Calculated properties

| Compound | Space group | Case | Theory | Remark | Energy of formation for net charge +3 with the electron chemical potential at the VBM [eV] | Energy of formation for net charge +2 with the electron chemical potential at the VBM [eV] | Energy of formation for net charge +1 with the electron chemical potential at the VBM [eV] | Energy of formation for net charge 0 with the electron chemical potential at the VBM [eV] |
|---|---|---|---|---|---|---|---|---|
| BaMg3TiN4 | Cm, no. 8 | v_N, site 2a at 0.62 0 0.37, in the growth that favours it most | r²SCAN with HSE06 band edges | further charges may be stable | -2.93 | -2.31 | -0.87 | 1.79 |